{"formula": "clean (100) surface of tungsten", "case": "one impact of a neutral 8 eV He atom, incident along the normal, on a line that passes 1.87 Å from W at the top and 0.60 Å from W 1.5 Å below the top, slab at 0 K", "xc": "RPBE molecular dynamics", "remark": "not checked against measurements; the slab relaxed to another structure in this functional; one trajectory, not a mean", "kinetic energy of the reflected He [eV]": 6.93, "share of its energy that the reflected He keeps [%]": 86.6}